Computed values

compound  space group  system  method  result
NaRhS2  R-3m  neutral Rh-on-S antisite, 28-atom cell  HSE06  theoretical energy gap between occupied and unoccupied states 1.720 eV; M_tot per cell 1 μ_B; largest atomic spin magnetic moment 0.896 μ_B
In7GaAs5Sb3  #6  neutral As antisite on the Sb site (site 2 of 3), supercell of 32 atoms  B1WC  theoretical energy gap between occupied and unoccupied states 0.000 eV
Cd2HgTe3  #156  In substitutional on Cd (site 4 of 4), sublattice concentration 1/12  r²SCAN  theoretical energy gap between occupied and unoccupied states 0.000 eV
BaSi2  #62  Be substitutional on Si (site 3 of 3), sublattice concentration 1/16  PBEsol  theoretical energy gap between occupied and unoccupied states 0.071 eV